SrGeOsO6 [C2, no. 5] by DFT-r2SCAN -> density of states effective mass for electrons 16 m₀, effective density of states for electrons at T = 300 K 1.6e+21 per cm³, E(next same-spin CB) − E(lowest CB) 0.00 eV, hole effective mass 14 m₀, density of states effective mass of holes 13 m₀, hole effective density of states (Nv) at 300 K 1.2e+21 per cm³
Cs2ReI4Cl2 [C2/m, no. 12] by r2SCAN+rVV10 -> density of states effective mass for electrons 7.2 m₀, effective density of states for electrons at T = 300 K 4.9e+20 per cm³, E(next same-spin CB) − E(lowest CB) 0.03 eV, hole effective mass 0.96 m₀, density of states effective mass of holes 1.6 m₀, hole effective density of states (Nv) at 300 K 5.1e+19 per cm³
La2Ce2O5Se2 [I4/mmm, no. 139] by DFT-r2SCAN -> density of states effective mass for electrons 39 m₀, effective density of states for electrons at T = 300 K 6.1e+21 per cm³, energy difference between the first and second conduction bands 0.00 eV, hole effective mass 0.83 m₀, density of states effective mass of holes 2.5 m₀, hole effective density of states (Nv) at 300 K 9.9e+19 per cm³
Ca7CoN6 [Pbcn, no. 60] by DFT-r2SCAN -> density of states effective mass for electrons 4.9 m₀, effective density of states for electrons at T = 300 K 2.7e+20 per cm³, E(next same-spin CB) − E(lowest CB) 0.00 eV, hole effective mass 8.9 m₀, density of states effective mass of holes 11 m₀, hole effective density of states (Nv) at 300 K 9.3e+20 per cm³
BaFePuO6 [P-31c, no. 163] by r2SCAN+U -> density of states effective mass for electrons 18 m₀, effective density of states for electrons at T = 300 K 1.9e+21 per cm³, E(next same-spin CB) − E(lowest CB) 0.00 eV, E_CBM(opposite spin) − E_CBM 0.15 eV, hole effective mass 3.8 m₀, density of states effective mass of holes 4.3 m₀
LaCeGeI2 [P3m1] by r2SCAN+rVV10 -> density of states effective mass for electrons 1.2 m₀, effective density of states for electrons at T = 300 K 3.1e+19 per cm³, E(next same-spin CB) − E(lowest CB) 0.00 eV, density of states effective mass of holes 19 m₀, hole effective density of states (Nv) at 300 K 2e+21 per cm³, energy separation to the next valence band of the same spin 0.36 eV
Bi2GeO5 [Pnma] by DFT-r2SCAN -> density of states effective mass for electrons 0.76 m₀, effective density of states for electrons at T = 300 K 1.6e+19 per cm³, energy difference between the first and second conduction bands 0.01 eV, hole effective mass 1.4 m₀, density of states effective mass of holes 3.7 m₀, hole effective density of states (Nv) at 300 K 1.8e+20 per cm³
LiCuCO3 [Ibca, no. 73] by DFT-r2SCAN -> density of states effective mass for electrons 2.4 m₀, effective density of states for electrons at T = 300 K 9.4e+19 per cm³, energy difference between the first and second conduction bands 0.14 eV, hole effective mass 3.2 m₀, density of states effective mass of holes 14 m₀, hole effective density of states (Nv) at 300 K 1.3e+21 per cm³
YWO4 [Cmmm, no. 65] by r2SCAN+U -> density of states effective mass for electrons 3.1 m₀, effective density of states for electrons at T = 300 K 1.3e+20 per cm³, E(next same-spin CB) − E(lowest CB) 0.00 eV, hole effective mass 1.4 m₀, density of states effective mass of holes 8.3 m₀, hole effective density of states (Nv) at 300 K 5.9e+20 per cm³
BiSnO2F [P21/m] by DFT-r2SCAN -> density of states effective mass for electrons 1.1 m₀, effective density of states for electrons at T = 300 K 2.8e+19 per cm³, energy difference between the first and second conduction bands 0.84 eV, hole effective mass 1.4 m₀, density of states effective mass of holes 1.6 m₀, hole effective density of states (Nv) at 300 K 4.9e+19 per cm³
C12H13FO4 [P21, no. 4] by r2SCAN+rVV10 -> density of states effective mass for electrons 8.0 m₀, effective density of states for electrons at T = 300 K 5.7e+20 per cm³, energy difference between the first and second conduction bands 0.00 eV, hole effective mass 9.4 m₀, density of states effective mass of holes 11 m₀, hole effective density of states (Nv) at 300 K 9.6e+20 per cm³
HgBeO2 [I-42d] by DFT-r2SCAN -> density of states effective mass for electrons 0.28 m₀, effective density of states for electrons at T = 300 K 3.8e+18 per cm³, energy difference between the first and second conduction bands 4.80 eV, hole effective mass 2.2 m₀, density of states effective mass of holes 6.5 m₀, hole effective density of states (Nv) at 300 K 4.2e+20 per cm³